Calculated properties

| formula | system | theory | remark | result |
|---|---|---|---|---|
| N grain-boundary diffusion in fcc Ir along the Σ5 (310)[001] symmetric tilt boundary | - | PBEsol | the same calculation in r2SCAN missed its lab check | activation energy including any defect formation (along [001]) 0.88 eV; activation energy including any defect formation (along [1-30]) 0.99 eV; activation energy in the easiest direction minus the bulk's -1.23 eV; activation energy in the easiest direction minus the bulk's, plus the segregation energy -2.91 eV |
| GB diffusion of Cl in fcc Rh, Σ9 (221)[11̄0] symmetric tilt boundary | - | RPBE | the same calculation in r2SCAN missed its lab check | activation energy including any defect formation (along [1-10]) 1.15 eV; activation energy including any defect formation (along [11-4]) 1.72 eV; activation energy in the easiest direction minus the bulk's -1.45 eV; activation energy in the easiest direction minus the bulk's, plus the segregation energy -2.56 eV |
| N diffusion along the coincidence interface of Ir(111) with O-terminated α-quartz SiO2(0001) | matched at 13:4 surface cells, rotated by 13.9°, SiO2 strained by -0.4% and -0.4% | RPBE | the same calculation in r2SCAN missed its lab check; an idealized interface; some host atoms leave their sites in the lowest form | activation energy including any defect formation (along [-101]) 1.66 eV; activation energy including any defect formation (along [1-21]) 1.66 eV; activation energy in the easiest direction minus the bulk's -0.35 eV; activation energy in the easiest direction minus the bulk's, plus the segregation energy -2.23 eV |
| Al diffusion in bulk Mo | - | RPBE | the same calculation in r2SCAN missed its lab check | activation energy including any defect formation 3.99 eV |
| H diffusion along the coincidence interface between Mo (110) and Ru (0001) | domain matching at 15:16 surface unit cells, 24.7° twist, Ru carrying strains of 3% and 0.9% | PBEsol | the same calculation in r2SCAN missed its lab check; an idealized interface | activation energy including any defect formation (along [-111]) 0.55 eV; activation energy including any defect formation (along [1-12]) 0.55 eV; activation energy in the easiest direction minus the bulk's 0.39 eV; activation energy in the easiest direction minus the bulk's, plus the segregation energy -0.17 eV |
| O diffusion along the Σ9 (114)[1-10] symmetric tilt grain boundary in bcc Nb | - | RPBE | the same calculation in r2SCAN missed its lab check | activation energy including any defect formation (along [1-10]) 0.91 eV; activation energy including any defect formation (along [22-1]) 1.03 eV; activation energy in the easiest direction minus the bulk's -0.02 eV; activation energy in the easiest direction minus the bulk's, plus the segregation energy 0.02 eV |
| Zn diffusion in bulk hcp Ru | - | RPBE | the same calculation in r2SCAN missed its lab check | activation energy including any defect formation 4.40 eV |
| W diffusion along the coincidence-site-lattice interface between Rh(111) and Al-terminated α-Al₂O₃(0001) | domain-matched at 3:1 surface unit cells, 30° twist, Al₂O₃ carrying strains of -2.2% and -2.2% | PBEsol | the same calculation in r2SCAN missed its lab check; an idealized interface; the cell's two interfaces act on each other across the thin layer | activation energy including any defect formation (along [-101]) 3.32 eV; activation energy including any defect formation (along [1-21]) 3.32 eV; activation energy in the easiest direction minus the bulk's -1.11 eV; activation energy in the easiest direction minus the bulk's, plus the segregation energy -1.44 eV |